{"formula": "an N dangling bond (backed by three Ga) with added H near the interface of SiO2 on the polar faces of GaN", "case": "1.0 Å into the GaN from interface 2, the N face, (000-1), of GaN against SiO2", "xc": "hybrid DFT (HSE06)", "remark": "one site in one model; shallow levels aren't counted; a lower structure may be missing", "stable charge across the gap of GaN [e]": 0.00}